Calculations on In2Al4N5P (space group P3m1, No. 156) ((0001) plane strained biaxially by -1%) with PBEsol yield an electronic density of states near the Fermi level (within about 0.4 eV) of 0.050 states/eV per atom, an E_strained − E_unstrained of 2.355 meV per atom and an average in-plane normal stress (+ tensile, − compressive) of -2.644 GPa.

With r2SCAN, we obtain for ZrTaSi2 (space group Pmm2) (at 2.5 GPa) an electronic density of states near the Fermi level (within about 0.4 eV) of 0.430 states/eV per atom.

With PBEsol, we obtain for Ta3Hf4ZrSi8 (space group Pmm2, No. 25) an electronic density of states near the Fermi level (within about 0.4 eV) of 0.525 states/eV per atom.

Calculations on Si3C2Ge (space group P3m1, No. 156) (at 4 GPa) with rev-vdW-DF2 (remark: doubtful: the average over energy may be far from the value at the Fermi level itself, and can even change the other way) yield an electronic density of states near the Fermi level (within about 0.4 eV) of 0.214 states/eV per atom.

With PBEsol, we obtain for Nb4C3Hf (space group P6_3/mmc, No. 194) an electronic density of states near the Fermi level (within about 0.4 eV) of 0.567 states/eV per atom.

With PW91, we obtain for Hf3Ti5N8 (space group P2/m, No. 10) ((001) plane strained biaxially by +3%) an electronic density of states near the Fermi level (within about 0.4 eV) of 0.421 states/eV per atom.

Calculations on Co3NiSb3As5 (space group Pm, No. 6) with AM05 yield an electronic density of states near the Fermi level (within about 0.4 eV) of 0.406 states/eV per atom.

With PBE, we obtain for HfZrSi4 (space group P2/c, No. 13) (using the HfTiSi4 cell parameters) an electronic density of states near the Fermi level (within about 0.4 eV) of 0.308 states/eV per atom.

Calculations on Hf4SSe5Te2 (space group P3m1, No. 156) with r2SCAN yield an electronic density of states near the Fermi level (within about 0.4 eV) of 0.142 states/eV per atom.

Calculations on cubic PbVO3 (space group Pm-3m, No. 221) ((111)-layered antiferromagnetic order) with r2SCAN yield an electronic density of states near the Fermi level (within about 0.4 eV) of 0.456 states/eV per atom and a maximum local spin moment of 0.484 μB.

Calculations on Hf2NbVO8 (space group Cmm2, No. 35) with PBEsol (remark: doubtful: the average over energy may be far from the value at the Fermi level itself, and can even change the other way) yield an electronic density of states near the Fermi level (within about 0.4 eV) of 0.313 states/eV per atom and a spin polarization ratio near the Fermi energy of 94.68 %.

With r2SCAN, we obtain for Li4MnF7 (space group F-43m) (remark: doubtful) an electronic density of states near the Fermi level (within about 0.4 eV) of 0.223 states/eV per atom and a spin polarization ratio near the Fermi energy of 100 %.

Calculations on Co2Li11 (space group I-43m, No. 217) with PBEsol (remark: not the ground state) yield an electronic density of states near the Fermi level (within about 0.4 eV) of 0.766 states/eV per atom, a spin polarization ratio near the Fermi energy of -51.97 % and a maximum local spin moment of 1.061 μB.

Calculations on Nb2W2S7Se (space group Pm, No. 6) (-3.6% [100] uniaxial strain) with LDA (remark: doubtful) yield an electronic density of states near the Fermi level (within about 0.4 eV) of 0.456 states/eV per atom.

With PBEsol, we obtain for Cu2SSe (space group P3m1) (+2% biaxial strain in the (0001) plane, other dimensions held) an electronic density of states near the Fermi level (within about 0.4 eV) of 0.345 states/eV per atom, an E_strained − E_unstrained of 8.630 meV per atom and an average in-plane normal stress (+ tensile, − compressive) of 3.905 GPa.

With PBEsol, we obtain for CoNi3Si8 (space group Cmmm) (+4.5% uniaxial strain along [010]) an electronic density of states near the Fermi level (within about 0.4 eV) of 0.220 states/eV per atom, an E_strained − E_unstrained of 9.256 meV per atom and a uniaxial normal stress (compression negative) of 4.819 GPa.

Calculations on Ga3Te4 (space group Fd-3m, No. 227) with r2SCAN+D4 yield an electronic density of states near the Fermi level (within about 0.4 eV) of 0.282 states/eV per atom.

With rSCAN, we obtain for BeCu4O6 (space group R-3m) (remark: doubtful) an electronic density of states near the Fermi level (within about 0.4 eV) of 0.534 states/eV per atom and a maximum local spin moment of 0.000 μB.

With r2SCAN, we obtain for Y2CoGa8 (space group P4/mmm, No. 123) (+1% [001] uniaxial strain) an electronic density of states near the Fermi level (within about 0.4 eV) of 0.324 states/eV per atom, an E_strained − E_unstrained of 0.758 meV per atom and a uniaxial normal stress (compression negative) of 1.479 GPa.

With optB88-vdW, we obtain for Lu2Ni12P7 (space group P-6) (+4.5% biaxial strain in the (0001) plane, other dimensions held) an electronic density of states near the Fermi level (within about 0.4 eV) of 0.598 states/eV per atom.

Calculations on PdS2 (space group Pa-3) (on the lattice of PdSe2) with PBEsol yield an electronic density of states near the Fermi level (within about 0.4 eV) of 0.608 states/eV per atom, an elastic constant C11 of -0.80 GPa, an elastic constant C12 of 66.99 GPa and an elastic constant C44 of 29.40 GPa.

Calculations on NbW3S4Se4 (space group Pm, No. 6) with GFN1-xTB (tight binding) yield an electronic density of states near the Fermi level (within about 0.4 eV) of 0.310 states/eV per atom.

Calculations on MnFeNi2 (space group Pmmm, No. 47) with LAK yield an electronic density of states near the Fermi level (within about 0.4 eV) of 0.491 states/eV per atom and a maximum local spin moment of 3.571 μB.

Calculations on W3TaO8 (space group P2/m, No. 10) with WC yield an electronic density of states near the Fermi level (within about 0.4 eV) of 0.386 states/eV per atom.